With PBEsol, we obtain for a neutral Vac_Te center in a sheet of molybdenum ditelluride (36-atom cell) a calculated largest gap near EF of 0.826 eV and a calculated electronic gap between occupied and empty levels of 0.826 eV.